ZnHgTe2 (space group R3m), +2% biaxial strain in the (0001) plane, other dimensions held by DFT-PBE -> strain-induced change in total energy 6.148 meV atom⁻¹, average in-plane stress (tensile positive) 1.624 GPa
rhombohedral InAlSb₂ (space group R3m), shear strain of +6.75% between the [1-100] and [0001] directions by DFT-r2SCAN -> strain-induced change in total energy 10.47 meV atom⁻¹, σ_shear 1.512 GPa
monoclinic Hf₂Ti₂NbN₅ (space group Cm), -1% uniaxial strain parallel to [001] by MACE-MPA-0 (machine-learned potential) -> strain-induced change in total energy 1.208 meV atom⁻¹, σ (uniaxial, tension positive) -3.613 GPa
HfZrTi2O8 (space group C222), +2.4% uniaxial strain along [001] by DFT-PBEsol -> strain-induced change in total energy 3.081 meV atom⁻¹, σ (uniaxial, tension positive) 3.376 GPa
ZrSnS₄, freestanding sheet, uniaxial strain of +0.8% in the sheet plane, transverse to the shortest primitive vector by DFT-PBEsol -> strain-induced change in total energy 0.291 meV atom⁻¹, σ2D (uniaxial, tensile positive) 0.443 N/m
orthorhombic Co₃Ni₂Si₁₀ (space group Immm), shear strain of +1.2% between the [001] and [100] directions by DFT-PBE -> strain-induced change in total energy 0.243 meV atom⁻¹, σ_shear 0.524 GPa
LiC (space group Immm), +4.5% biaxial strain in the (001) plane, other dimensions held by DFT-PBEsol -> strain-induced change in total energy 15.51 meV atom⁻¹, average in-plane stress (tensile positive) 4.989 GPa
orthorhombic WMo₃ (space group Cmmm), -4.5% uniaxial strain parallel to [010] by EAM (force field) -> strain-induced change in total energy 34.18 meV atom⁻¹, σ (uniaxial, tension positive) -15.15 GPa
trigonal GeSiC₂ (space group P3m1), (0001) in-plane biaxial strain of -1% by DFT-PBEsol -> strain-induced change in total energy 3.980 meV atom⁻¹, average in-plane stress (tensile positive) -5.621 GPa
tetragonal tungsten trioxide (WO₃) (space group P4/nmm), +1.5% uniaxial strain parallel to [001] by DFT-PBEsol -> strain-induced change in total energy 1.525 meV atom⁻¹, σ (uniaxial, tension positive) 2.479 GPa
orthorhombic YSc₄InN₆ (space group Amm2), (001) in-plane biaxial strain of +2.4% by MACE-MPA-0 (machine-learned potential) -> strain-induced change in total energy 9.131 meV atom⁻¹, average in-plane stress (tensile positive) 4.112 GPa
triclinic Cd₃Br₄Cl₂ (space group P-1), (100) in-plane biaxial strain of -3.6% by r²SCAN+D3(BJ) -> strain-induced change in total energy 16.60 meV atom⁻¹, average in-plane stress (tensile positive) -2.621 GPa
trigonal Mo₄SSe₇ (space group P3m1), (0001) in-plane biaxial strain of -1.2% by GFN1-xTB (tight binding) (remark: doubtful: it relaxed to a cell whose proportions differ from the given one's by over 8%) -> strain-induced change in total energy 2.849 meV atom⁻¹, average in-plane stress (tensile positive) -1.954 GPa
Sn2Si3Ge5 (space group I-4m2), +1.2% biaxial strain in the (001) plane by vdW-DF (remark: doubtful) -> strain-induced change in total energy 2.276 meV atom⁻¹
orthorhombic GaAl₄As₅ (space group Imm2), +1% uniaxial strain parallel to [001] by PBE+D3(BJ) -> strain-induced change in total energy 0.515 meV atom⁻¹, σ (uniaxial, tension positive) 0.744 GPa
hexagonal SiGe (space group P6₃mc), (11-20) in-plane biaxial strain of -4.5% by Tersoff (force field) -> strain-induced change in total energy 53.07 meV atom⁻¹, average in-plane stress (tensile positive) -9.299 GPa
orthorhombic Li₂VSe₂ (space group Fmm2), (001) in-plane biaxial strain of -1% by PET-OMat-S (machine-learned potential) -> strain-induced change in total energy 0.841 meV atom⁻¹, average in-plane stress (tensile positive) -0.650 GPa
orthorhombic In₃GaPSb₂As (space group Pmm2), -3% uniaxial strain parallel to [001] by PBE+D3 -> strain-induced change in total energy 3.746 meV atom⁻¹, σ (uniaxial, tension positive) -1.232 GPa
monoclinic nickel monoaluminide (NiAl) (space group C2/m), (010) in-plane biaxial strain of -1% by EAM (force field) -> strain-induced change in total energy 2.375 meV atom⁻¹, average in-plane stress (tensile positive) -3.117 GPa
monoclinic Pb₆S₅Se (space group C2/m), (001) in-plane biaxial strain of +1.5% by PET-OMat-S (machine-learned potential) -> strain-induced change in total energy 3.003 meV atom⁻¹, average in-plane stress (tensile positive) 1.151 GPa
monoclinic TiMo₂SnS₈ (space group C2/m), biaxially strained by +1.6% in the (001) plane, cell otherwise fixed by PET-OMat-S (machine-learned potential) -> strain-induced change in total energy 3.787 meV atom⁻¹, average in-plane stress (tensile positive) 1.752 GPa
rhombohedral AgCrSeTe (space group R3m), biaxially strained by +3% in the (0001) plane, cell otherwise fixed by SevenNet-0 (machine-learned potential) -> strain-induced change in total energy 13.90 meV atom⁻¹, average in-plane stress (tensile positive) 2.943 GPa
Zn5S3Se2 (space group R3m), +3% biaxial strain in the (10-10) plane, other dimensions held by DFT-PBE -> strain-induced change in total energy 18.82 meV atom⁻¹, average in-plane stress (tensile positive) 4.274 GPa
trigonal Sn₃Pb₃Si₂ (space group P3m1), -1% uniaxial strain parallel to [1-100] by MACE-MPA-0 (machine-learned potential) -> strain-induced change in total energy 0.407 meV atom⁻¹, σ (uniaxial, tension positive) -0.388 GPa